DFT results

W5Ru (space group Cmmm, no. 65); r2SCAN; mean density of states in a window of roughly ±0.2 eV centred on E_F 0.779 states/eV per atom; direction-averaged ω_p 6.710 eV; mean ρ_0 × λ over crystal directions 6.958 10⁻¹⁶ Ω m²
BaLu2O3 (space group P-3m1, no. 164); AM05+U+SOC; mean density of states in a window of roughly ±0.2 eV centred on E_F 0.366 states/eV per atom
RuSi (space group Pnma, no. 62), keeping the PtSi lattice; HSE06; mean density of states in a window of roughly ±0.2 eV centred on E_F 0.535 states/eV per atom
BaAgO2 (space group Cmcm); HSE06; mean density of states in a window of roughly ±0.2 eV centred on E_F 0.301 states/eV per atom
Ba2Pb2As2O (space group I4/mmm, no. 139); LAK; mean density of states in a window of roughly ±0.2 eV centred on E_F 0.088 states/eV per atom
In3BN2P2 (space group Pm, no. 6), keeping the Ga3BN2P2 lattice; optB86b-vdW; mean density of states in a window of roughly ±0.2 eV centred on E_F 0.057 states/eV per atom
Si3C2Ge (space group Imm2, no. 44); PBEsol+D3; mean density of states in a window of roughly ±0.2 eV centred on E_F 0.133 states/eV per atom
Mo3Pt (space group Pm-3n, no. 223), keeping the Nb3Pt lattice; PBEsol (remark: doubtful: the average over energy may be far from the value at the Fermi level itself, and can even change the other way); mean density of states in a window of roughly ±0.2 eV centred on E_F 1.208 states/eV per atom
Sc3Pd2Au (space group P4/mmm, no. 123); LDA; mean density of states in a window of roughly ±0.2 eV centred on E_F 0.778 states/eV per atom
GeSn (space group Pmma, no. 51), keeping the SiSn lattice; MS0; mean density of states in a window of roughly ±0.2 eV centred on E_F 0.057 states/eV per atom
TiNbAl2 (space group P4/mmm, no. 123); r2SCAN+rVV10; mean density of states in a window of roughly ±0.2 eV centred on E_F 0.558 states/eV per atom; Fermi-surface average of v_F 5.041 10⁵ m/s; direction-averaged ω_p 5.255 eV; ω_p (basal plane) 5.089 eV; Drude plasma energy ħω_p along the c axis 5.572 eV; mean ρ_0 × λ over crystal directions 10.54 10⁻¹⁶ Ω m²
Zr4CuGaC2 (space group P-6m2, no. 187); HSE12; mean density of states in a window of roughly ±0.2 eV centred on E_F 0.353 states/eV per atom
Ba2Au2Zn (space group Immm, no. 71), keeping the Ba2Rh2Zn lattice; TM; mean density of states in a window of roughly ±0.2 eV centred on E_F 0.526 states/eV per atom
MgRhCuGa (space group F-43m, no. 216), keeping the MgRhPdGa lattice; LDA; mean density of states in a window of roughly ±0.2 eV centred on E_F 0.438 states/eV per atom; Fermi-surface average of v_F 7.287 10⁵ m/s
SrZn2InGa (space group I4mm, no. 107); r2SCAN+SOC; mean density of states in a window of roughly ±0.2 eV centred on E_F 0.321 states/eV per atom
L12 VRh3; rev-vdW-DF2; mean density of states in a window of roughly ±0.2 eV centred on E_F 0.610 states/eV per atom; Fermi-surface average of v_F 4.811 10⁵ m/s
La2PtCu (space group Amm2, no. 38); mBEEF; mean density of states in a window of roughly ±0.2 eV centred on E_F 0.867 states/eV per atom; Fermi-surface average of v_F 3.869 10⁵ m/s
HfMnRu2 (space group P4/mmm, no. 123), keeping the NbMnRu2 lattice; PBEsol; mean density of states in a window of roughly ±0.2 eV centred on E_F 0.524 states/eV per atom; Fermi-surface average of v_F 4.312 10⁵ m/s; spin polarisation near the Fermi level 50.94 %; maximum site-projected spin moment 3.154 Bohr magnetons
Ti2Ta3 (space group R-3m, no. 166); r2SCAN; mean density of states in a window of roughly ±0.2 eV centred on E_F 1.627 states/eV per atom; direction-averaged ω_p 5.587 eV; ω_p (basal plane) 5.501 eV; Drude plasma energy ħω_p along the c axis 5.754 eV; mean ρ_0 × λ over crystal directions 6.478 10⁻¹⁶ Ω m²; basal-plane ρλ 6.591 10⁻¹⁶ Ω m²
LiS8 (space group C2/m, no. 12); BEEF-vdW; mean density of states in a window of roughly ±0.2 eV centred on E_F 0.323 states/eV per atom
MoPd6Zn (space group P4/mmm, no. 123); LDA; mean density of states in a window of roughly ±0.2 eV centred on E_F 0.576 states/eV per atom
La2FeZnO6 (space group R-3, no. 148); PBEsol; mean density of states in a window of roughly ±0.2 eV centred on E_F 0.562 states/eV per atom; spin polarisation near the Fermi level -99.96 %; maximum site-projected spin moment 1.639 Bohr magnetons
Ni2AgCuIn2 (space group P3m1), -3% biaxial strain in the (11-20) plane; HSEsol; mean density of states in a window of roughly ±0.2 eV centred on E_F 0.317 states/eV per atom; mean in-plane normal stress in the tension-positive convention -7.325 GPa
Sn4Te4SeS (space group P2/m, no. 10); LDA (VWN) (remark: doubtful); mean density of states in a window of roughly ±0.2 eV centred on E_F 0.527 states/eV per atom